When Tl3BO3 [P63/m] is calculated with PBEsol, the formation energy per atom is -1.3 eV per atom.